LuTaSe₄ (P2/c), under uniaxial strain of -2% in the [010] direction by HSE06 hybrid DFT → maximum first-shell bond length around lutetium 3.002 Å, strain averaged over the two transverse directions 0.641 %
LuO₃ (Cmcm) by r2SCAN meta-GGA → maximum first-shell bond length around lutetium 2.203 Å
Lu₃HfPd₄ (Cm), under uniaxial strain of +1.6% in the [001] direction by r2SCAN meta-GGA → maximum first-shell bond length around lutetium 3.001 Å, strain averaged over the two transverse directions -0.622 %